{"formula": "cubic indium oxide", "case": "N_O-Ti_In associate, charge +3, spin 1/2, on the In site with 6 O at a mean 2.19 Å, about C1 symmetry, nucleus: In with 5 O at 2.11 to 2.18 Å, 2.63 Å from the atom with the most spin", "xc": "DD-PBE0 on HSE06 geometries", "quadrupole coupling eQVzz/h of ¹¹⁵In [MHz]": 287, "net spin on the atom (in its Voronoi cell) [electrons]": 0.011}